Calculated properties

r²SCAN+rVV10 predicts that an Au atom occupying a Ge lattice site in phenacite-type germanium nitride (1 in 18) has a substitutional energy of 7.19 eV. PBEsol gives the (100) surface of HfGe<sub>2</sub>BiO<sub>8</sub> (space group I-4m2) (3.4 Å film) (remark: doubtful) an electron work function of 7.08 eV. r²SCAN+rVV10 predicts that a two-dimensional structure of CdAt<sub>2</sub> (space group R-3m) (2 layers) has a harmonic mean of the directional hole effective masses of 0.480 m0. r2SCAN gives a Pd atom occupying a Cu lattice site (site 2 of 5) in Co<sub>3</sub>Ni<sub>2</sub>Cu<sub>5</sub> (space group P3m1) (5% Pd) a density of states within about 0.4 eV of the Fermi energy of 0.645 states/eV per atom and a maximum site-projected spin moment of 2.016 μB. r²SCAN+rVV10 gives the (001) surface of zirconium pyrophosphate (space group Pnnm) (10.9 Å film) a valence band maximum below the vacuum level of 8.40 eV. PBEsol gives Ca<sub>2</sub>Pd<sub>3</sub>AuSi<sub>4</sub> (space group P-4m2) a density of states within about 0.4 eV of the Fermi energy of 0.469 states/eV per atom. r²SCAN+SOC gives the (111) surface of BaSr (space group Fd-3m) (11.0 Å film) a calculated energy band gap of 0.00 eV. PBE0 predicts that MgZn2Cd3S2Se4 (space group Cm) (remark: doubtful: it includes the strain energy of another functional's geometry) has a ΔE<sub>mix</sub> vs. Cm MgZn<sub>5</sub>S<sub>2</sub>Se<sub>4</sub> and Cm MgCd<sub>5</sub>S<sub>2</sub>Se<sub>4</sub> of 1.788 meV/atom. r2SCAN gives a neutral Pt-site vacancy (5-fold site) in La<sub>2</sub>RuPt<sub>3</sub>As<sub>4</sub> (space group P-4m2) (30-atom cell) a density of states within about 0.4 eV of the Fermi energy of 0.539 states/eV per atom. PBEsol gives the (110) surface of Hf<sub>4</sub>ZrFe<sub>5</sub> (space group P4/mmm) (8.8 Å film) a mean nearest-neighbour distance of 2.604 Å, a film thickness t from the outermost nuclear positions of 6.792 Å and a separation of the closest pair of atoms of 2.541 Å. HSE06 gives NbW<sub>2</sub>Mo<sub>3</sub> (space group Cmmm) a calculated energy band gap of 0.00 eV. r2SCAN gives the (100) surface of CaMgBi (space group I4/mmm) (9.0 Å film) a density of states within about 0.2 eV of the Fermi energy of 0.321 states/eV per atom. MS-PBEl predicts that the (100) surface of BaLaBi (space group I4/mmm) (9.9 Å film) has a calculated energy band gap of 0.00 eV. HSE06 predicts that the (010) surface of Cu<sub>2</sub>ZnSiO<sub>4</sub> (space group C2/m) (4.2 Å film) has a calculated energy band gap of 1.63 eV. r2SCAN predicts that GdNi<sub>4</sub>Si (space group Cmmm) has a bulk modulus K of 166 GPa. PBEsol predicts that the (010) surface of Ti<sub>2</sub>WCo<sub>3</sub>Ge<sub>3</sub> (space group Amm2) (20.9 Å film) has an electron work function of 4.05 eV. HSE06 gives the (100) surface of lead dioxide (space group C2/m) (7.8 Å film) an E<sub>vac</sub> − E<sub>CBM</sub> of 7.10 eV. HSE06 predicts that Ta<sub>2</sub>Nb<sub>4</sub>CN<sub>5</sub> (space group C2/m) has a density of states within about 0.4 eV of the Fermi energy of 0.231 states/eV per atom. BEEF-vdW predicts that lead zirconate (space group R3c) has a ΔE<sub>f</sub> of -2.57 eV atom⁻¹. SevenNet-0 (machine-learned potential) predicts that Mg2Cd3STe4 (space group Imm2) (remark: without LO-TO splitting) has a maximum zone-center phonon frequency (no LO-TO splitting) of 326 cm⁻¹. WC gives Y<sub>5</sub>Zn<sub>2</sub>Bi (space group I4/mcm) a density of states within about 0.4 eV of the Fermi energy of 0.990 states/eV per atom. HISS+SOC predicts that the (010) surface of CsOsNO3 (space group Pnma) (3.6 Å film) has a calculated smallest direct gap of 5.212 eV. rev-vdW-DF2 gives the (100) surface of SrMgAu<sub>5</sub> (space group I-4m2) (10.7 Å film) (remark: doubtful: it includes the strain energy of another functional's geometry) a surface energy of 1.11 J/m^2. rVV10 gives a neutral S-site vacancy (site 2 of 4) in WMo<sub>3</sub>S<sub>4</sub>Te<sub>4</sub> (space group Cm) (24-atom cell, from the pure elements) a defect formation enthalpy ΔH<sub>f</sub> of 3.43 eV. GW (G0W0 from PBEsol) gives a neutral selenium-on-tellurium antisite (site 3 of 6) in Mo4SSeTe6 (space group Cm) (24-atom cell) a calculated largest E<sub>g</sub> near the Fermi energy of 0.742 eV and a calculated ε(lowest unoccupied) − ε(highest occupied) of 0.742 eV. r2SCAN predicts that a neutral Sn-on-Pd antisite in PdNi2Sn4 (space group R-3m) (28-atom cell) has a density of states within about 0.4 eV of the Fermi energy of 0.349 states/eV per atom. LDA predicts that La<sub>3</sub>Zn<sub>2</sub> (space group I4/mmm) has a density of states within about 0.2 eV of the Fermi energy of 0.991 states/eV per atom. HSE12 gives a (010) film of MgTe (about 14 Å thick, with Se for the outermost Te) a valence band maximum below the vacuum level of 6.31 eV. rigid-ion Morse (force field) predicts that BaSr<sub>2</sub>Zn<sub>3</sub>O<sub>6</sub> (space group C2) has a polycrystalline transverse sound velocity of 2.277 km/s and a Debye temperature derived from elastic moduli of 303.1 K. PET-OMat-S (machine-learned potential) predicts that a neutral Al-site vacancy (6-fold site) in Y<sub>3</sub>PdAl<sub>5</sub> (space group P31m) (27-atom cell, from the pure elements) has a defect formation enthalpy ΔH<sub>f</sub> of 2.18 eV. PET-MAD-S 1.6 (machine-learned potential) predicts that the (11-20) surface of TaWMo<sub>4</sub>Al<sub>2</sub> (space group R-3m) (8.9 Å film) has a surface energy of 2.52 J/m^2. PBEsol gives the (11-20) surface of BaHfAu<sub>2</sub>Ga<sub>2</sub> (space group P-6m2) (8.9 Å film) a density of states within about 0.2 eV of the Fermi energy of 0.776 states/eV per atom.